Calculated properties

La2YLuO6 [R3, no. 146]; hybrid DFT (HSE06); calculated largest gap near EF: 5.446 eV; calculated energy of the lowest unoccupied state relative to the highest occupied state: 5.446 eV
Ir4Sn3Pb [Imm2, no. 44]; BEEF-vdW; enthalpy of formation: -0.07 eV/atom
SrPS4 [P-1, no. 2], (110) slab, 10.8-Å-thick slab; r²SCAN+rVV10; E_surf: 0.15 J/m2
NbRu3Ni2Al4 [Amm2, no. 38]; hybrid DFT (HSE06); calculated VBM–CBM gap: 0.00 eV
ZrAg4 [Immm, no. 71], (001) slab, 14.5-Å-thick slab; hybrid DFT (HSE06); workfunction: 3.39 eV
Zr4CuAs [P4/mcc, no. 124], (101) slab, 6.2-Å-thick slab; r²SCAN+SOC (remark: doubtful: it includes the strain energy of another functional's geometry); E_surf: 1.74 J/m2
Ni7PdAu6Al2 [C2]; EAM (force field); incompressibility: 127 GPa
TiNbMoZn [P4mm, no. 99]; DFT-PBEsol; elastic constant C13: 117.4 GPa; elastic constant C33: 229.1 GPa; elastic constant C44: 45.55 GPa; isotropic Poisson ratio (VRH): 0.350; polycrystalline P-wave velocity: 5.473 km/s; isotropic aggregate VS: 2.631 km/s
Pt2Ge [P31m], Ti substituting for Ge (site 1 of 2), 1 in 9; rev-vdW-DF2; DOS near EF (about ±0.4 eV): 0.265 states/eV per atom
Sr2AgCu3P4 [P-4m2], neutral Ag-on-P antisite (site 1 of 3), 30-atom cell, from the pure elements; DFT (r2SCAN); defect formation energy: 0.34 eV
Ti2NbIn [Cmcm, no. 63], (001) slab, 4.7-Å-thick slab; HSE12s (remark: doubtful: the cells may differ in a second way, such as a distortion that only some of them made, so their differences needn't come from the stated change); DOS near EF (about ±0.2 eV): 0.878 states/eV per atom
Mg3Au2Zn [P4/mmm], neutral Au vacancy, 24-atom cell, from the pure elements; DFT-PBEsol; defect formation energy: 1.35 eV
SrAu4ZnIn, (100)-oriented film, thickness ≈ 7 Å, Ag substituted for the outermost Au; GAM; DOS near EF (about ±0.2 eV): 0.387 states/eV per atom
TaNb4VN6 [R3, no. 146], neutral missing Ta atom, supercell size: 48 atoms; hybrid DFT (HSE06); DOS near EF (about ±0.4 eV): 0.177 states/eV per atom
TiNb7Al4C4 [P3m1, no. 156]; hybrid DFT (HSE06); enthalpy of formation: -0.71 eV/atom
kesterite-type CZTSe, Zr substitutional on Cu (site 2 of 2), substitution level 1/10; DFT (r2SCAN) (remark: doubtful); substitution energy E_sub: -0.41 eV
HfTi3Mo4C8 [P2/m, no. 10], neutral antisite Hf on the Ti sublattice (site 2 of 2), 32-atom simulation cell, with respect to the elemental phases; AM05 (remark: doubtful: it includes the strain energy of another functional's geometry); defect formation energy: -0.16 eV
Ir4Al2InSn3 [Pm]; DFT-PBEsol; DOS near EF (about ±0.4 eV): 0.334 states/eV per atom; enthalpy of mixing ΔH_mix from the P2/m end members Ir4In3Sn3 and Ir4Al3Sn3: -3.907 meV atom⁻¹
BaInTaO5 [C2/c, no. 15], (010) slab, 9.7-Å-thick slab; HSE12s (remark: doubtful: it includes the strain energy of another functional's geometry); E_surf: 2.11 J/m2
Mo2STe3 [P-6m2], neutral Mo-on-Te antisite (site 1 of 3), 48-atom cell, from the pure elements; rVV10 (remark: doubtful); defect formation energy: 3.58 eV
B-niobium pentoxide [C2/c, no. 15], Ni substitutional on Nb, substitution level 1/8; DFT-PBEsol; substitution energy E_sub: 9.90 eV
Ba2MgBi2 [Ibam, no. 72]; hybrid DFT (HSE06); enthalpy of formation: -0.99 eV/atom
Pd2Au3Cu [C2/m, no. 12], neutral antisite Au on the Cu sublattice, supercell size: 36 atoms; hybrid DFT (HSE06); DOS near EF (about ±0.4 eV): 0.266 states/eV per atom
InSnSb [P3m1, no. 156]; SOGGA11; DOS near EF (about ±0.4 eV): 0.412 states/eV per atom